formula & functional & remark & result \\
\hline
a-Ti$_{0.76}$Hf$_{0.24}$O$_2$ & r2SCAN+rVV10 & a learned potential made the glass & density 5.379 g/cm³; Young's modulus 120 GPa; mean coordination of the cations 5.84; mean bond length 1.987 Å; formation energy -3.40 eV/atom \\
a-HfO$_2$-Ta$_2$O$_5$ (31.6 mol% Ta$_2$O$_5$, balance HfO$_2$) & r2SCAN+rVV10 & a learned potential made the glass & density 8.724 g/cm³; Young's modulus 132 GPa; mean coordination of the cations 6.18; mean bond length 2.053 Å; formation energy -3.37 eV/atom \\
a-Ga$_{0.38}$Sn$_{0.33}$In$_{0.29}$O$_{1.665}$ & r2SCAN with HSE06's shift & a learned potential made the glass & refractive index at 633 nm 2.035 \\
a-Ge$_{31}$In$_{13}$Se$_{23}$Te$_{33}$ & r2SCAN with HSE06's shift & a learned potential made the glass & refractive index at 1550 nm 3.833 \\
a-In$_2$O$_3$-SnO$_2$-GeO$_2$-ZrO$_2$ (26.6 mol% In$_2$O$_3$, 22.8 mol% GeO$_2$ and 16.5 mol% ZrO$_2$, balance SnO$_2$) & r2SCAN+rVV10 & a learned potential made the glass & density 6.161 g/cm³; Young's modulus 106 GPa; mean coordination of the cations 5.57; mean bond length 2.076 Å; formation energy -2.02 eV/atom \\
amorphous Ge44As22Te34 & r2SCAN with HSE06's shift & a learned potential made the glass & refractive index at 1550 nm 4.884 \\
amorphous In43Zn32Hf25 oxide & r2SCAN with HSE06's shift & a learned potential made the glass & refractive index at 633 nm 2.064 \\
a-Sn$_{0.44}$Zn$_{0.36}$In$_{0.2}$O$_{1.54}$ & r2SCAN with HSE06's shift & a learned potential made the glass & refractive index at 633 nm 2.075 \\
a-Ge$_{19}$Se$_{81}$ & a learned potential & - & density 3.993 g/cm³; number density 30.93 atoms/nm³; mean coordination 2.383 \\
a-Ga$_{19}$Ge$_{47}$Se$_{34}$ & r²SCAN & a learned potential made the glass & static dielectric constant 16.6 \\
a-HfO$_2$-SiO$_2$-Al$_2$O$_3$ (34.9 mol% SiO$_2$ and 16.3 mol% Al$_2$O$_3$, balance HfO$_2$) & r2SCAN with HSE06's shift & a learned potential made the glass & calculated Tauc gap 5.95 eV; refractive index at 633 nm 1.797 \\
a-La$_{0.85}$Al$_{0.09}$Si$_{0.06}$O$_{1.53}$ & r2SCAN+rVV10 & a learned potential made the glass & density 5.896 g/cm³; Young's modulus 80.0 GPa; mean coordination of the cations 6.20; mean bond length 2.396 Å; formation energy -3.62 eV/atom \\
a-As$_{30}$Ge$_{29}$Se$_{41}$ & r2SCAN with HSE06's shift & a learned potential made the glass; this method failed a lab check: Tauc gap, between like materials & calculated Tauc gap 1.19 eV \\
a-Si$_{0.75}$Y$_{0.25}$O$_x$N$_y$ (N/(N+O) = 0.07) & r²SCAN & a learned potential made the glass & static dielectric constant 7.59 \\
a-Si$_{0.78}$H$_{0.22}$ (2.163 g/cm3) & r2SCAN+rVV10 & a learned potential made the glass & Young's modulus 90.7 GPa; mean coordination 3.99; mean bond length 2.343 Å; formation energy 0.225 eV/atom; pressure 1.9 GPa \\
a-HfO$_2$-Al$_2$O$_3$ (27.4 mol% Al$_2$O$_3$, balance HfO$_2$) & r2SCAN with HSE06's shift & a learned potential made the glass & calculated Tauc gap 5.74 eV; refractive index at 633 nm 1.951 \\
amorphous Hf74Al18La8 oxide & r2SCAN with HSE06's shift & a learned potential made the glass & calculated Tauc gap 5.54 eV; refractive index at 633 nm 2.023 \\
amorphous Sb17As6Se57Te20 & r2SCAN+rVV10 & a learned potential made the glass & density 5.100 g/cm³; Young's modulus 18.0 GPa; mean bond length 2.600 Å; formation energy -0.0356 eV/atom \\
a-Zr$_{0.5}$Te$_{0.5}$O$_2$ & r2SCAN+rVV10 & a learned potential made the glass & density 5.341 g/cm³; Young's modulus 71.3 GPa; mean coordination of the cations 5.16; mean bond length 2.066 Å; formation energy -2.37 eV/atom \\
B$_{17}$Fe$_{63}$Ta$_{20}$ metallic glass & r²SCAN & a learned potential made the glass & density 10.18 g/cm³; mean coordination 12.2; mean bond length 2.571 Å; formation energy 0.0376 eV/atom \\
a-La$_2$O$_3$-TiO$_2$-HfO$_2$-Nb$_2$O$_5$ (25.9 mol% La$_2$O$_3$, 23.1 mol% HfO$_2$ and 10.2 mol% Nb$_2$O$_5$, balance TiO$_2$) & r2SCAN with HSE06's shift & a learned potential made the glass & calculated Tauc gap 4.47 eV; refractive index at 633 nm 2.168 \\
a-SiO$_2$-CaO-Na$_2$O-MgO (32.6 mol% CaO, 9.5 mol% MgO and 5.3 mol% Na$_2$O, balance SiO$_2$) & r2SCAN with HSE06's shift & a learned potential made the glass & calculated Tauc gap 6.14 eV; refractive index at 633 nm 1.605 \\
a-Ga$_{23}$Ge$_{28}$Se$_{35}$Te$_{14}$ & r2SCAN with HSE06's shift & a learned potential made the glass & refractive index at 1550 nm 3.520 \\
a-ZrO$_2$-SiO$_2$-La$_2$O$_3$ (35.7 mol% SiO$_2$ and 8.1 mol% La$_2$O$_3$, balance ZrO$_2$) & r2SCAN with HSE06's shift & a learned potential made the glass & calculated Tauc gap 5.45 eV; refractive index at 633 nm 1.964 \\
a-SiO$_2$-Na$_2$O-P$_2$O$_5$-Al$_2$O$_3$ (15.3 mol% Na$_2$O, 14 mol% P$_2$O$_5$ and 4 mol% Al$_2$O$_3$, balance SiO$_2$) & r2SCAN with HSE06's shift & a learned potential made the glass & calculated Tauc gap 6.91 eV; refractive index at 633 nm 1.478 \\
amorphous Si10Te58S32 & r2SCAN+rVV10 & a learned potential made the glass & density 4.443 g/cm³; Young's modulus 16.6 GPa; mean coordination 2.33; mean bond length 2.521 Å; formation energy -0.101 eV/atom \\
a-SnO$_2$-ZnO-Ga$_2$O$_3$ (37.3 mol% ZnO and 3.6 mol% Ga$_2$O$_3$, balance SnO$_2$) & r2SCAN+rVV10 & a learned potential made the glass & density 6.287 g/cm³; Young's modulus 124 GPa; mean coordination of the cations 5.29; mean bond length 2.036 Å; formation energy -1.73 eV/atom \\
a-ZrO$_2$-HfO$_2$-Al$_2$O$_3$ (33.9 mol% HfO$_2$ and 5.8 mol% Al$_2$O$_3$, balance ZrO$_2$) & r2SCAN with HSE06's shift & a learned potential made the glass & calculated Tauc gap 5.29 eV; refractive index at 633 nm 2.112 \\
amorphous Fe62B20Ta18 & r²SCAN & a learned potential made the glass & density 9.910 g/cm³; mean bond length 2.546 Å; formation energy 0.0116 eV/atom \\
a-As$_9$Ge$_{22}$S$_7$Se$_{62}$ & r2SCAN+rVV10 & a learned potential made the glass & density 4.035 g/cm³; Young's modulus 13.1 GPa; mean coordination 2.53; mean bond length 2.371 Å; formation energy -0.151 eV/atom \\
a-Bi$_2$O$_3$-HfO$_2$-TeO$_2$ (35.9 mol% TeO$_2$ and 28.2 mol% Bi$_2$O$_3$, balance HfO$_2$) & r2SCAN+rVV10 & a learned potential made the glass & density 7.706 g/cm³; Young's modulus 52.9 GPa; mean coordination of the cations 5.19; mean bond length 2.166 Å; formation energy -1.98 eV/atom \\
a-As$_{20}$Si$_{27}$Te$_{53}$ & r²SCAN & a learned potential made the glass & static dielectric constant 12.6 \\